First-principles data

Task: estimate the HISS result for PdSiGe₂P₂ (P1, #1).
Answer: volume 18 Å³ per atom

Q: What does rev-vdW-DF2 give for TiZr₂HfSe₈ (C2/m, #12)?
A: The volume is 25 Å³ per atom.

Task: estimate the r2SCAN result for Ga₄NiTi₅ (P4/mmm, #123).
Answer: volume 15 Å³ per atom

Task: estimate the PBEsol result for V₃TiO₆ (R3, #146) (remark: doubtful).
Answer: volume 10 Å³ per atom

Task: estimate the r2SCAN+D3(BJ) result for NbTa₃Se₈ (R3m, #160).
Answer: volume 22 Å³ per atom

Q: What does r2SCAN give for BaBrI (P-62m)?
A: The volume is 38 Å³ per atom.

Task: estimate the r2SCAN result for Ni7Li5 (Pmm2).
Answer: volume 11 Å³ per atom

Q: What does r2SCAN+rVV10 give for BiCaO₂I (Cmcm, #63)?
A: The volume is 21 Å³ per atom.

Task: estimate the r2SCAN result for GaAgZr₆ (Pm-3, #200).
Answer: volume 21 Å³ per atom

Task: estimate the MACE-MPA-0 (machine-learned potential) result for Mg2ZnHgSSe3 (Pm).
Answer: volume 26 Å³ per atom

Task: estimate the PBEsol result for Cd₅STe₂Se₂ (Cm, #8).
Answer: volume 24 Å³ per atom

Q: What does r2SCAN give for Au3In3S3Te2Se (Cm) (remark: doubtful: this method may have relaxed the cell to another structure than the given one)?
A: The volume is 29 Å³ per atom.

Task: estimate the PBEsol result for ZnAg₂La (R-3m, #166).
Answer: volume 22 Å³ per atom

Q: What does PBEsol give for Ga₅NiIr₆ (Immm, #71)?
A: The volume is 13 Å³ per atom.

Task: estimate the PBEsol result for Ir₂Ti₂Gd (Fmmm, #69).
Answer: volume 19 Å³ per atom

Q: What does MACE-MPA-0 (machine-learned potential) give for Cu₂Pd₃Ni₃Pt₄ (I4/mmm, #139)?
A: The volume is 14 Å³ per atom.